Computed values

R3m InSe(0001) on R-3c AlF3(01-12) was studied in r2SCAN+rVV10, where its interfacial work of separation equals 0.188 J m-2, its shortest interatomic distance across the interface equals 2.97 Å and its interface dipole Δ equals -0.159 eV.
Within r2SCAN+rVV10, hexagonal GaN(11-20) grown on cubic Si(100) is found to have an interfacial work of separation of 2.19 J m-2, a shortest interatomic distance across the interface of 1.80 Å and an interface dipole Δ of -0.801 eV.
Within r2SCAN+rVV10, Fm-3m RbCl(110) on F-43m CdTe(110), fit 2 is found to have an interfacial work of separation of 0.462 J m-2, a shortest interatomic distance across the interface of 2.69 Å and an interface dipole Δ of -1.58 eV.
Within r2SCAN+rVV10, P63/mmc Sr(10-11) on Pnma ZrPtGe(001) is found to have an interfacial work of separation of 2.14 J m-2, a shortest interatomic distance across the interface of 2.81 Å and a contact potential difference of -2.16 eV.
Within r2SCAN+rVV10, trigonal MgBr2(0001) grown on hexagonal Si3N4(0001) is found to have an interfacial work of separation of 0.264 J m-2, a shortest interatomic distance across the interface of 3.22 Å and an interface dipole Δ of -0.672 eV.
trigonal MgCl2(0001) grown on rhombohedral ScCl3(0001) was studied in r2SCAN+rVV10, where its interfacial work of separation equals 0.187 J m-2, its shortest interatomic distance across the interface equals 3.65 Å and its interface dipole Δ equals 0.00497 eV.
hexagonal ZnO(10-10) grown on zircon-type CaCrO4(110) was studied in r2SCAN+rVV10, where its interfacial work of separation equals 0.701 J m-2, its shortest interatomic distance across the interface equals 2.00 Å and its interface dipole Δ equals 0.0882 eV.
hexagonal PtSn(10-10) grown on TaN(10-11) (P-6m2) was studied in r2SCAN+rVV10, where its interfacial work of separation equals 3.04 J m-2, its shortest interatomic distance across the interface equals 2.62 Å and its contact potential difference equals 0.226 eV.